Computed values

formula & case & method & remark & result \\
\hline
amorphous InGaZnO4 with 6.9 OH per nm² & etch step *Ga + *OH + HCl(g) + H2O(g) → *Ga-Cl + H2O(g) + H2O(g) (HCl turning OH into H2O, with H2O as the proton's relay, with its Cl going to Ga), 1.16 nm² cell & rev-vdW-DF2//r2SCAN+rVV10 & not checked against measurements; no saddle was found; one patch of a glass that a learned potential made; the barrier from the intact adsorbed state is unknown; the surface is metastable, as it has a lower form & overall barrier (largest rise from any state to a later one, desorption included) 0.99 eV \\
a-SiO$_{2}$ with a low mass density & one H2O molecule, at the saddle point of the hop through one cell's limiting aperture, centered 3.02 Å from the closest atom of the undeformed glass, nearest contact H–O 2.19 Å & r2SCAN+rVV10 & the glass is a bond-switching model; what the saddle joins is unconfirmed; a lower path may be missing; the top is approximate, as no saddle converged & harmonic wavenumber of the guest with the glass held still (highest mode) 3860 cm-1; harmonic wavenumber of the guest with the glass held still (2nd highest mode) 3760 cm-1; harmonic wavenumber of the guest with the glass held still (3rd highest mode) 1620 cm-1; harmonic wavenumber of the guest with the glass held still (4th highest mode) 340 cm-1; harmonic wavenumber of the guest with the glass held still (5th highest mode) 310 cm-1; harmonic wavenumber of the guest with the glass held still (6th highest mode) 200 cm-1 \\